Simulation summary

Calculations on a B adatom on Fe(100) with RPBE yield a nearest Fe neighbor distance at the minimum-energy binding site of 2.03 Å, a height h at the preferred adsorption site, above the top atom of the clean surface of 0.61 Å, a Bader charge in the ground-state adsorption site of -0.67 e and an adatom local spin magnetic moment, magnitude, by Hirshfeld analysis at the energetically most favourable site of 0.22 μ_B.